Q: What does rev-vdW-DF2 give for NiS2 in P-3m1?
A: The elastic stiffness c13 is 34.03 GPa, the elastic stiffness c33 is 60.95 GPa, the elastic stiffness c44 is 19.14 GPa and the ν (Hill average) is 0.282.

Task: estimate the HISS+SOC result for NbNaO2 in P-6m2, #187.
Answer: elastic stiffness c13 28.80 GPa, elastic stiffness c33 338.3 GPa, elastic stiffness c44 38.77 GPa, ν (Hill average) 0.270, polycrystalline longitudinal elastic wave velocity vl 7.181 km s⁻¹ and aggregate shear-wave velocity VS 4.030 km s⁻¹

Task: estimate the rev-vdW-DF2 result for AlAsSiS in P3m1.
Answer: elastic stiffness c13 12.36 GPa, elastic stiffness c33 29.28 GPa, elastic stiffness c44 8.24 GPa, median ħω of optical transitions 4.481 eV and ν (Hill average) 0.248

Q: What does r2SCAN meta-GGA give for IrFe4Ti5 in P4/mmm, #123 (remark: doubtful)?
A: The elastic stiffness c13 is -1.80 GPa, the elastic stiffness c33 is 159.7 GPa, the elastic stiffness c44 is 58.62 GPa, the largest local magnetic moment (spin contribution) is 1.745 μ_B, the ν (Hill average) is 0.062 and the polycrystalline longitudinal elastic wave velocity vl is 4.437 km s⁻¹.

Task: estimate the r2SCAN meta-GGA result for Ni2TiZrSi2 in R3m, #160.
Answer: elastic stiffness c13 99.71 GPa, elastic stiffness c33 284.0 GPa, elastic stiffness c44 93.47 GPa, ν (Hill average) 0.254, polycrystalline longitudinal elastic wave velocity vl 7.129 km s⁻¹ and aggregate shear-wave velocity VS 4.093 km s⁻¹

Task: estimate the DFT (PBEsol) result for V2MnPd9 in P4/mmm (on the lattice of Nb2MnPd9).
Answer: elastic stiffness c13 123.3 GPa, elastic stiffness c33 225.1 GPa, elastic stiffness c44 99.12 GPa, largest local magnetic moment (spin contribution) 4.103 μ_B, ν (Hill average) 0.290 and polycrystalline longitudinal elastic wave velocity vl 5.012 km s⁻¹

Task: estimate the r2SCAN meta-GGA result for Co4NiCu in P-6.
Answer: elastic stiffness c13 116.5 GPa, elastic stiffness c33 394.9 GPa, elastic stiffness c44 79.29 GPa, largest local magnetic moment (spin contribution) 1.967 μ_B, element-resolved orbital moment for the most magnetic element 0.080 μ_B and ν (Hill average) 0.347

Task: estimate the DFT (PBEsol) result for PtRh6Cr in P4/mmm, #123.
Answer: elastic stiffness c13 195.3 GPa, elastic stiffness c33 444.0 GPa, elastic stiffness c44 194.0 GPa, largest local magnetic moment (spin contribution) 1.198 μ_B, ν (Hill average) 0.257 and polycrystalline longitudinal elastic wave velocity vl 6.130 km s⁻¹

Q: What does HSE06+D3(BJ) give for S (sulfur) in I4/mmm, #139?
A: The elastic stiffness c13 is -0.11 GPa, the elastic stiffness c33 is 34.82 GPa, the elastic stiffness c44 is 6.60 GPa and the ν (Hill average) is 0.281.
In experiments on S (amorphous, glassy), the Poisson's ratio is 0.379 (273 K).

Task: estimate the BLYP result for LaCsSeTe in R3m.
Answer: elastic stiffness c13 13.64 GPa, elastic stiffness c33 41.06 GPa, elastic stiffness c44 12.81 GPa, ν (Hill average) 0.257, polycrystalline longitudinal elastic wave velocity vl 3.023 km s⁻¹ and aggregate shear-wave velocity VS 1.729 km s⁻¹

Q: What does DFT (PBEsol) give for SrMnZnP in P4/nmm?
A: The elastic stiffness c13 is 34.34 GPa, the elastic stiffness c33 is 96.29 GPa, the elastic stiffness c44 is 8.84 GPa, the largest local magnetic moment (spin contribution) is 1.444 μ_B, the ν (Hill average) is 0.348 and the polycrystalline longitudinal elastic wave velocity vl is 4.238 km s⁻¹.

Task: estimate the DFT (PBEsol) result for Zn4MgS3Se2 in I-4m2, #119 (constrained to the CdZn4S3Se2 lattice).
Answer: elastic stiffness c13 51.51 GPa, elastic stiffness c33 89.46 GPa, elastic stiffness c44 34.62 GPa, ν (Hill average) 0.312, polycrystalline longitudinal elastic wave velocity vl 4.889 km s⁻¹ and aggregate shear-wave velocity VS 2.553 km s⁻¹

Task: estimate the DFT-LDA result for Ba2PdTe in R-3m.
Answer: elastic stiffness c13 31.79 GPa, elastic stiffness c33 46.01 GPa, elastic stiffness c44 27.60 GPa, ν (Hill average) 0.313, polycrystalline longitudinal elastic wave velocity vl 3.142 km s⁻¹ and aggregate shear-wave velocity VS 1.639 km s⁻¹

Q: What does DFT (PBEsol) give for InNaAsH in P63mc, #186?
A: The elastic stiffness c13 is 16.90 GPa, the elastic stiffness c33 is 28.41 GPa, the elastic stiffness c44 is 17.31 GPa, the ν (Hill average) is 0.234, the polycrystalline longitudinal elastic wave velocity vl is 3.614 km s⁻¹ and the aggregate shear-wave velocity VS is 2.130 km s⁻¹.

Task: estimate the r2SCAN meta-GGA result for ZnLiTlS2 in I-4m2, #119.
Answer: elastic stiffness c13 23.43 GPa, elastic stiffness c33 55.97 GPa, elastic stiffness c44 6.32 GPa, ν (Hill average) 0.336, polycrystalline longitudinal elastic wave velocity vl 3.257 km s⁻¹ and aggregate shear-wave velocity VS 1.621 km s⁻¹

Q: What does DFT (PBEsol) give for CdCu2SiSe4 in I-42m, #121?
A: The elastic stiffness c13 is 58.53 GPa, the elastic stiffness c33 is 84.90 GPa, the elastic stiffness c44 is 34.59 GPa, the median ħω of optical transitions is 3.693 eV, the ν (Hill average) is 0.339 and the polycrystalline longitudinal elastic wave velocity vl is 4.334 km s⁻¹.

Q: What does DFT (PBEsol) give for Ba5Sb2OTe in P4/mmm, #123?
A: The elastic stiffness c13 is 18.42 GPa, the elastic stiffness c33 is 64.00 GPa, the elastic stiffness c44 is 14.36 GPa, the ν (Hill average) is 0.266, the polycrystalline longitudinal elastic wave velocity vl is 3.411 km s⁻¹ and the aggregate shear-wave velocity VS is 1.925 km s⁻¹.

Q: What does DFT (PBEsol) give for TiLiSe2 in P-3m1, #164 (pressure: 4 GPa)?
A: The elastic stiffness c13 is 47.29 GPa, the elastic stiffness c33 is 119.1 GPa, the elastic stiffness c44 is 58.31 GPa, the ν (Hill average) is 0.227, the polycrystalline longitudinal elastic wave velocity vl is 5.263 km s⁻¹ and the aggregate shear-wave velocity VS is 3.126 km s⁻¹.

Task: estimate the DFT (PBEsol) result for Pt9MnHf2 in P4/mmm, #123.
Answer: elastic stiffness c13 200.3 GPa, elastic stiffness c33 353.4 GPa, elastic stiffness c44 136.9 GPa, largest local magnetic moment (spin contribution) 3.947 μ_B, ν (Hill average) 0.313 and polycrystalline longitudinal elastic wave velocity vl 4.508 km s⁻¹

Q: What does r2SCAN meta-GGA give for Fe3VTa2 in R-3m, #166 (remark: doubtful)?
A: The elastic stiffness c13 is 108.3 GPa, the elastic stiffness c33 is 343.4 GPa, the elastic stiffness c44 is 90.83 GPa, the largest local magnetic moment (spin contribution) is 2.298 μ_B, the element-resolved orbital moment for the most magnetic element is 0.045 μ_B and the ν (Hill average) is 0.268.

Task: estimate the DFT (PBEsol) result for CuAlSe2 (copper aluminum diselenide) in P42/m, #84.
Answer: elastic stiffness c13 3.36 GPa, elastic stiffness c33 50.62 GPa, elastic stiffness c44 2.54 GPa, ν (Hill average) 0.301, polycrystalline longitudinal elastic wave velocity vl 2.309 km s⁻¹ and aggregate shear-wave velocity VS 1.233 km s⁻¹

Q: What does DFT (PBEsol) give for HgMg2S2Se in P3m1?
A: The elastic stiffness c13 is 38.34 GPa, the elastic stiffness c33 is 84.61 GPa, the elastic stiffness c44 is 13.76 GPa, the ν (Hill average) is 0.367, the polycrystalline longitudinal elastic wave velocity vl is 4.138 km s⁻¹ and the aggregate shear-wave velocity VS is 1.895 km s⁻¹.

Q: What does DFT (PBEsol) give for Bi2Ba5OTe in P4/mmm, #123?
A: The elastic stiffness c13 is 17.82 GPa, the elastic stiffness c33 is 60.86 GPa, the elastic stiffness c44 is 14.08 GPa, the ν (Hill average) is 0.264, the polycrystalline longitudinal elastic wave velocity vl is 3.130 km s⁻¹ and the aggregate shear-wave velocity VS is 1.773 km s⁻¹.

Task: estimate the r2SCAN meta-GGA result for Au2Sr in P6/mmm, #191 (constrained to the BaAu2 lattice).
Answer: elastic stiffness c13 16.78 GPa, elastic stiffness c33 41.11 GPa, elastic stiffness c44 13.41 GPa, ν (Hill average) 0.357, polycrystalline longitudinal elastic wave velocity vl 2.369 km s⁻¹ and aggregate shear-wave velocity VS 1.118 km s⁻¹

Task: estimate the r2SCAN+D3(BJ) result for WReS3Se in P3m1, #156.
Answer: elastic stiffness c13 15.10 GPa, elastic stiffness c33 58.27 GPa, elastic stiffness c44 17.80 GPa, largest local magnetic moment (spin contribution) 0.724 μ_B and ν (Hill average) 0.293

Q: What does DFT (PBEsol) give for CdTi2Mo in P4/mmm?
A: The elastic stiffness c13 is 95.12 GPa, the elastic stiffness c33 is 153.5 GPa, the elastic stiffness c44 is 30.62 GPa, the ν (Hill average) is 0.355, the polycrystalline longitudinal elastic wave velocity vl is 4.974 km s⁻¹ and the aggregate shear-wave velocity VS is 2.356 km s⁻¹.

Q: What does vdW-DF-C09 give for AgCN (silver cyanide) in R3m, #160?
A: The elastic stiffness c13 is 30.46 GPa, the elastic stiffness c33 is 455.0 GPa, the elastic stiffness c44 is 0.64 GPa and the ν (Hill average) is 0.350.

Q: What does DFT (PBEsol) give for kesterite copper zinc silicon sulfide (constrained to the Cu2ZnGeS4 lattice)?
A: The elastic stiffness c13 is 61.15 GPa, the elastic stiffness c33 is 110.6 GPa, the elastic stiffness c44 is 51.14 GPa, the ν (Hill average) is 0.287, the polycrystalline longitudinal elastic wave velocity vl is 5.658 km s⁻¹ and the aggregate shear-wave velocity VS is 3.092 km s⁻¹.

Q: What does r2SCAN meta-GGA give for InPt3 in I4/mmm, #139?
A: The elastic stiffness c13 is 195.4 GPa, the elastic stiffness c33 is 261.5 GPa, the elastic stiffness c44 is 67.45 GPa, the ν (Hill average) is 0.388, the polycrystalline longitudinal elastic wave velocity vl is 3.983 km s⁻¹ and the aggregate shear-wave velocity VS is 1.707 km s⁻¹.

Q: What does DFT (PBEsol) give for BiMgRaH in P3m1, #156?
A: The elastic stiffness c13 is 18.70 GPa, the elastic stiffness c33 is 36.16 GPa, the elastic stiffness c44 is 26.64 GPa, the ν (Hill average) is 0.221, the polycrystalline longitudinal elastic wave velocity vl is 2.986 km s⁻¹ and the aggregate shear-wave velocity VS is 1.788 km s⁻¹.

Task: estimate the DFT (PBEsol) result for ZnTlSbBr6 in P312, #149 (constrained to the TlCdSbBr6 lattice).
Answer: elastic stiffness c13 8.84 GPa, elastic stiffness c33 12.77 GPa, elastic stiffness c44 5.65 GPa, ν (Hill average) 0.315, polycrystalline longitudinal elastic wave velocity vl 2.148 km s⁻¹ and aggregate shear-wave velocity VS 1.117 km s⁻¹

Task: estimate the DFT-LDA result for AlAuTe2 in I-42d, #122.
Answer: elastic stiffness c13 54.57 GPa, elastic stiffness c33 75.17 GPa, elastic stiffness c44 24.96 GPa, ν (Hill average) 0.366, polycrystalline longitudinal elastic wave velocity vl 3.564 km s⁻¹ and aggregate shear-wave velocity VS 1.639 km s⁻¹